Calculated properties

Formula & Space group & System & Method & Remark & Result & measured \\
\hline
ordered Ta$_{0.5}$Nb$_{0.5}$S$_{2}$ & P2/m & - & PBEsol+DMFT & - & highest long-lived on-site d-electron moment in the paramagnetic (PM) phase 0.174 μB; largest instantaneous d-shell moment m$_{inst}$ 1.682 μB; quasiparticle mass renormalization 1.076 & - \\
Mg1 O6 Ta2 & C2/m & - & r²SCAN & - & formation enthalpy -3.08 eV per atom & - \\
Au8Zn2Al & C2/m & - & HISS & - & density of electronic states g(E) within roughly 0.4 eV on either side of the Fermi level 0.223 states/eV per atom & - \\
A15 V$_{3}$Au & - & - & WC & - & compression modulus 211 GPa & - \\
Mg4 Rb1 Sb3 & P4/mmm & - & PBE0 & without LO-TO splitting & top zone-centre optical mode 284 cm^-1 & - \\
Ni7 Ta1 & Fm$\bar{3}$m & - & GGA-PBEsol & - & calculated density 10.95 g/cm³; average nearest-neighbor distance ⟨d$_{NN}$⟩ 2.513 Å; lattice parameter a 7.107 Å; average distance from the Ta site to its 12 nearest neighbors 2.513 Å & - \\
Ge2 Ni2 Np1 & I4/mmm & - & HSE & doubtful: the cells may be in different spin or electronic states, so their differences needn't come from the stated change & maximum local spin moment 3.244 μB & - \\
Cl6 N1 O2 V1 & Cmmm & - & rev-vdW-DF2 & - & volume per atom 21.2 A^3/atom & - \\
Pt1 Ta5 & C2/m & - & PET-OMAD-S (machine-learned potential) & - & volume per atom 17.2 A^3/atom & - \\
Au2 Cu1 Pb1 Te4 & I$\bar{4}$2m & - & HSE & - & density of electronic states g(E) within roughly 0.2 eV on either side of the Fermi level 0.392 states/eV per atom; polycrystalline shear modulus in the Voigt-Reuss-Hill approximation 15.20 GPa; E$_{VRH}$ 41.46 GPa; second-order elastic constant C$_{11}$ 62.80 GPa; second-order elastic constant C$_{12}$ 43.81 GPa; second-order elastic constant C$_{13}$ 45.25 GPa & - \\
Pd1 Ru1 Ti4 & P4/mmm & - & MACE-MPA-0 (machine-learned potential) & - & volume per atom 15.6 A^3/atom & - \\
Al1 Cr1 Fe1 Ru1 & F$\bar{4}$3m & - & WC & - & formation enthalpy -0.22 eV per atom & - \\
Cd2 Se3 Sn1 & P$\bar{3}$m1 & - & GGA-PBEsol & - & formation enthalpy -0.47 eV per atom & - \\
P1 Zr1 & P6$_{3}$/mmc & - & TM & - & density of electronic states g(E) within roughly 0.2 eV on either side of the Fermi level 0.543 states/eV per atom; mean Fermi speed 4.553 10⁵ m/s & - \\
Ba2 Ca1 O6 Ta1 & C2/m & under biaxial strain of +0.5% in the (001) plane & MACE-MPA-0 (machine-learned potential) & - & volume per atom 15.9 A^3/atom & - \\
MnBAsO & Pmc21 & at 6 GPa & r²SCAN & - & maximum local spin moment 3.623 μB & - \\
PuRh3 & Pm-3m & +1.2% biaxial strain in the (111) plane & GGA-PBEsol & - & min. optical phonon freq. at Γ (imag. as negative) 84.64 cm^-1 & - \\
Ca2 O3 Zn1 & Immm & - & r²SCAN & - & compression modulus 132 GPa & - \\
Ag1 In1 Se4 Zn2 & Pm & using the AgZn$_{2}$GaSe$_{4}$ cell parameters & GGA-PBEsol & - & average nearest-neighbor distance ⟨d$_{NN}$⟩ 2.424 Å; average distance from the In site to its 4 nearest neighbors 2.580 Å & - \\
Na2 O1 & P$\bar{3}$m1 & - & r2SCAN+rVV10 & doubtful: it includes the strain energy of another functional's geometry & formation enthalpy -1.25 eV per atom & Na2 O1 (Fm-3m): formation enthalpy -99.45 kcal/mol (291 K) \\
Ni1 P2 Pd1 Zr4 & Pm & - & PBEsol+DMFT & - & highest long-lived on-site d-electron moment in the paramagnetic (PM) phase 0.058 μB; largest instantaneous d-shell moment m$_{inst}$ 1.053 μB; quasiparticle mass renormalization 1.044 & - \\
F6 Pa1 Rb1 & Cmme & P = 2.5 GPa & r²SCAN & doubtful & average electron effective mass 6.68 m₀ & - \\
ordered Ta$_{0.5}$Nb$_{0.5}$W$_{3}$ & Cmmm & - & TM & doubtful: it includes the strain energy of another functional's geometry & formation enthalpy -0.08 eV per atom & - \\
O6 Ru1 Sr2 Ti1 & P4/mmm & P4/mmm ordering, 67% unlike pairs & r²SCAN & - & calculated bandgap 0.00 eV & - \\
C$_{12}$H$_{12}$Br$_{2}$Cl$_{2}$CuN$_{2}$ & P$\bar{1}$ & - & r2SCAN+D4 & doubtful: the cells may be in different spin or electronic states, so their differences needn't come from the stated change & calculated bandgap 1.30 eV & - \\
Na3TeF & Pm-3m & +0.5% biaxial strain in the (001) plane & PET-MAD-S 1.6+D3(BJ) (machine-learned potential) & - & E$_{strain}$ 0.267 meV/atom; ⟨σ$_{∥}$⟩ (tension positive) 0.461 GPa & - \\
Ca2 Cd1 I2 O2 & C2/m & - & GGA-PBEsol & - & calculated smallest valence-to-conduction band gap at the same k-point 2.941 eV & - \\
Al2 Ru1 & I4/mmm & under biaxial strain of -1.5% in the (100) plane & HSE & - & E$_{strain}$ 7.259 meV/atom; ⟨σ$_{∥}$⟩ (tension positive) -5.773 GPa & - \\
Ag3 Au3 O4 & R$\bar{3}$m & - & GGA-PBEsol & - & density of electronic states g(E) within roughly 0.2 eV on either side of the Fermi level 0.697 states/eV per atom & - \\
Ba1 O6 Ru1 Sc1 Sr1 & F$\bar{4}$3m & - & HSE & not the ground state & formation enthalpy -2.58 eV per atom & - \\
Ba2 Ca1 O6 U1 & Fm$\bar{3}$m & - & r²SCAN & - & formation enthalpy -3.37 eV per atom & Ba2 Ca1 O6 U1 (perovskite type): formation enthalpy -3295.8 kJ/mol, or -3.4159 eV/atom (298.15 K, solution calorimetry) \\
Ge3 Zr5 & P6$_{3}$/mcm & P = 12 GPa & r²SCAN & - & lattice parameter a 7.885 Å; unit-cell edge length c 5.445 Å; calculated density 7.634 g/cm³; average nearest-neighbor distance ⟨d$_{NN}$⟩ 2.704 Å; shortest Zr–neighbor distance in the first coordination shell 2.697 Å; largest Zr–ligand distance in the first coordination shell 3.427 Å & Ge3 Zr5 (D8_8, P63/mcm) at ambient pressure: a = 8.01 Å; Ge3 Zr5 (Mn5Si3 type, P63/mcm) at ambient pressure: density 7.29 g/cm³ (x-ray density) \\